Computed values

r2SCAN+rVV10 gives silicon-boron-nitrogen-hydrogen glass (50 at.% Si, 10 at.% B, 13 at.% N and 27 at.% H, 1.971 g/cc) (remark: a learned potential made the glass; this method failed its lab check; its conductivities tend to be low) a thermal conductivity at 600 K from Allen-Feldman theory of 0.607 W m⁻¹ K⁻¹.
r2SCAN+rVV10 predicts that Ta0.74Hf0.26O2.37 glass (remark: a learned potential made the glass; this method failed its lab check; its conductivities tend to be low) has a thermal conductivity at 600 K from Allen-Feldman theory of 0.855 W m⁻¹ K⁻¹.
r2SCAN+rVV10 predicts that amorphous Ti91Ta9 oxide (remark: a learned potential made the glass; this method failed its lab check; its conductivities tend to be low) has a thermal conductivity at 100 K from Allen-Feldman theory of 0.497 W m⁻¹ K⁻¹, a thermal conductivity at 150 K from Allen-Feldman theory of 0.738 W m⁻¹ K⁻¹, a thermal conductivity at 200 K from Allen-Feldman theory of 0.916 W m⁻¹ K⁻¹, a thermal conductivity at 250 K from Allen-Feldman theory of 1.04 W m⁻¹ K⁻¹, a thermal conductivity at 400 K from Allen-Feldman theory of 1.25 W m⁻¹ K⁻¹ and a thermal conductivity at 500 K from Allen-Feldman theory of 1.32 W m⁻¹ K⁻¹.
r2SCAN+rVV10 predicts that Se0.53Ge0.33Te0.14 glass (remark: a learned potential made the glass; this method failed its lab check; its conductivities tend to be low) has a thermal conductivity at 600 K from Allen-Feldman theory of 0.150 W m⁻¹ K⁻¹.
r2SCAN+rVV10 gives Si0.56Ge0.24Mg0.2O1.8 glass (remark: a learned potential made the glass; this method failed its lab check; its conductivities tend to be low) a thermal conductivity at 600 K from Allen-Feldman theory of 0.955 W m⁻¹ K⁻¹.
r2SCAN+rVV10 predicts that amorphous Si oxynitride with 45% N (remark: a learned potential made the glass; this method failed its lab check; its conductivities tend to be low) has a thermal conductivity at 600 K from Allen-Feldman theory of 1.35 W m⁻¹ K⁻¹.
r2SCAN+rVV10 predicts that Se-Sb glass (20 at.% Sb, balance Se) (remark: a learned potential made the glass; this method failed its lab check; its conductivities tend to be low) has a thermal conductivity at 100 K from Allen-Feldman theory of 0.132 W m⁻¹ K⁻¹, a thermal conductivity at 150 K from Allen-Feldman theory of 0.138 W m⁻¹ K⁻¹, a thermal conductivity at 200 K from Allen-Feldman theory of 0.140 W m⁻¹ K⁻¹, a thermal conductivity at 250 K from Allen-Feldman theory of 0.141 W m⁻¹ K⁻¹, a thermal conductivity at 400 K from Allen-Feldman theory of 0.143 W m⁻¹ K⁻¹ and a thermal conductivity at 500 K from Allen-Feldman theory of 0.143 W m⁻¹ K⁻¹.
r2SCAN+rVV10 predicts that silicon calcium oxynitride glass (Si0.94Ca0.06O1.248N0.461) (remark: a learned potential made the glass; the cells have voids; this method failed its lab check; its conductivities tend to be low) has a thermal conductivity at 600 K from Allen-Feldman theory of 1.11 W m⁻¹ K⁻¹.
r2SCAN+rVV10 gives Sb0.39Se0.39Ge0.22 glass (remark: a learned potential made the glass; this method failed its lab check; its conductivities tend to be low) a thermal conductivity at 600 K from Allen-Feldman theory of 0.156 W m⁻¹ K⁻¹.
r2SCAN+rVV10 predicts that amorphous In41Sn40Ga19 oxide (remark: a learned potential made the glass; this method failed its lab check; its conductivities tend to be low) has a thermal conductivity at 600 K from Allen-Feldman theory of 0.901 W m⁻¹ K⁻¹.
r2SCAN+rVV10 gives Se0.4Ge0.28Si0.24As0.08 glass (remark: a learned potential made the glass; this method failed its lab check; its conductivities tend to be low) a thermal conductivity at 600 K from Allen-Feldman theory of 0.211 W m⁻¹ K⁻¹.
r2SCAN+rVV10 predicts that SnInOx glass (Sn:In = 68:32) (remark: a learned potential made the glass; this method failed its lab check; its conductivities tend to be low) has a thermal conductivity at 100 K from Allen-Feldman theory of 0.436 W m⁻¹ K⁻¹, a thermal conductivity at 150 K from Allen-Feldman theory of 0.581 W m⁻¹ K⁻¹, a thermal conductivity at 200 K from Allen-Feldman theory of 0.682 W m⁻¹ K⁻¹, a thermal conductivity at 250 K from Allen-Feldman theory of 0.754 W m⁻¹ K⁻¹, a thermal conductivity at 400 K from Allen-Feldman theory of 0.865 W m⁻¹ K⁻¹ and a thermal conductivity at 500 K from Allen-Feldman theory of 0.898 W m⁻¹ K⁻¹.
r2SCAN+rVV10 predicts that In0.4Sn0.29Ge0.19Zn0.12O1.68 glass (remark: a learned potential made the glass; this method failed its lab check; its conductivities tend to be low) has a thermal conductivity at 100 K from Allen-Feldman theory of 0.418 W m⁻¹ K⁻¹, a thermal conductivity at 150 K from Allen-Feldman theory of 0.547 W m⁻¹ K⁻¹, a thermal conductivity at 200 K from Allen-Feldman theory of 0.634 W m⁻¹ K⁻¹, a thermal conductivity at 250 K from Allen-Feldman theory of 0.694 W m⁻¹ K⁻¹, a thermal conductivity at 400 K from Allen-Feldman theory of 0.788 W m⁻¹ K⁻¹ and a thermal conductivity at 500 K from Allen-Feldman theory of 0.816 W m⁻¹ K⁻¹.
r2SCAN+rVV10 gives Al0.77Si0.23O1.61 glass (remark: a learned potential made the glass; this method failed its lab check; its conductivities tend to be low) a thermal conductivity at 600 K from Allen-Feldman theory of 1.60 W m⁻¹ K⁻¹.
r2SCAN+rVV10 gives Si0.8P0.2O2.1 glass (remark: a learned potential made the glass; this method failed its lab check; its conductivities tend to be low) a thermal conductivity at 600 K from Allen-Feldman theory of 1.05 W m⁻¹ K⁻¹.
r2SCAN+rVV10 predicts that amorphous Si55Al34Mg11 oxide (remark: a learned potential made the glass; this method failed its lab check; its conductivities tend to be low) has a thermal conductivity at 100 K from Allen-Feldman theory of 0.460 W m⁻¹ K⁻¹, a thermal conductivity at 150 K from Allen-Feldman theory of 0.664 W m⁻¹ K⁻¹, a thermal conductivity at 200 K from Allen-Feldman theory of 0.808 W m⁻¹ K⁻¹, a thermal conductivity at 250 K from Allen-Feldman theory of 0.912 W m⁻¹ K⁻¹, a thermal conductivity at 400 K from Allen-Feldman theory of 1.09 W m⁻¹ K⁻¹ and a thermal conductivity at 500 K from Allen-Feldman theory of 1.15 W m⁻¹ K⁻¹.